Simulation summary

the Sc-Pt-Ag-Cu compound Sc₄Pt₂AgCu (R3̄m, No. 166) was studied in GGA-PBEsol, where its density of states N(E) averaged over approximately EF ± 0.4 eV equals 0.713 states/eV per atom.
Within HSE, a B substitutional on P in tantalum phosphide (I4₁md, No. 109) (1/18 substitution) is found to have a calculated E_LUMO − E_HOMO of 0.000 eV.
Within r²SCAN, a Li substitutional on Si (next to 4 Hf and 4 Si) in hafnium disilicide (C2/c, No. 15) (1/20 substitution) is found to have a density of states N(E) averaged over approximately EF ± 0.4 eV of 0.212 states/eV per atom.
the Mg-Y-Pt compound Mg₄YPt₂ (P4₂/mnm, No. 136) was studied in r2SCAN+SOC, where its density of states N(E) averaged over approximately EF ± 0.4 eV equals 0.501 states/eV per atom.
PtPdTe₂Se₂ (010) (Pc, No. 7) (19.6 Å slab) was studied in r²SCAN, where its calculated band gap Eg equals 0.00 eV.
A (101̄0) slab of Y-Sc-Ir compound YScIr (P6̄2m, No. 189) (12.2 Å slab) was studied in vdW-DF-C09, where its density of states N(E) averaged over approximately EF ± 0.2 eV equals 0.985 states/eV per atom.
The (100) surface of MgAg2SiS4 (I-42m) (5.5 Å film) was studied in GGA-PBEsol, where its surface formation energy equals 0.36 J m⁻².
Within r2SCAN+rVV10, manganese vanadium cobalt germanide (Mn₂VCo₆Ge₃) (Immm, No. 71) is found to have a density of states N(E) averaged over approximately EF ± 0.4 eV of 0.303 states/eV per atom, an electron spin polarization in an energy window around EF of 92.03 % and a highest spin moment of any atom of 3.448 μ_B.
Within PBEsol+SOC, potassium holmium sulfide (KHoS₂) (R3̄m, No. 166) (remark: not the ground state) is found to have a highest spin moment of any atom of 3.638 μ_B and a largest magnitude of the atomic orbital moment μL of 3.838 μ_B.
A (100) slab of calcium rhodium silicide (CaRhSi) (P4/nmm, No. 129) (4.1 Å slab) was studied in DFT-LDA, where its WF equals 3.56 eV.
The (100) surface of ScFeC2 (P4/nmm) (9.9 Å film) was studied in r2SCAN+rVV10 (remark: doubtful: it includes the strain energy of another functional's geometry), where its surface formation energy equals 2.20 J m⁻².
the Ta-Ag-Pt compound TaAg₃Pt₅ (Imm2, No. 44) was studied in EAM (force field), where its bulk modulus B0 equals 206 GPa.
Within vdW-DF2, a (100) slab of lead cadmium zinc selenide (PbCdZn₂Se₄) (I4̄, No. 82) (9.2 Å slab) is found to have an ionisation energy of 5.89 eV.
LiCdInTeSe2 (P1) was studied in GGA-PBEsol (remark: doubtful), where its direction-averaged optical dielectric constant equals 7.216 and its directionally averaged long-wavelength refractive index equals 2.686.
Within HSE, a (101̄0) slab of Ca-Pt-Sn compound CaPtSn (P6̄2m, No. 189) (12.7 Å slab) (remark: doubtful: it includes the strain energy of another functional's geometry) is found to have a surface formation energy of 0.95 J m⁻².
Within r²SCAN, a Se substitutional on S in cobalt arsenic sulfide (Pmn2₁, No. 31) (1/8 substitution) is found to have a unit-cell edge length a of 3.480 Å, a unit-cell parameter b of 4.606 Å, a c of 5.569 Å, an average bond length at the dopant site (4 nearest neighbors) of 2.357 Å and a relative change in mean atomic volume of 1.256 %.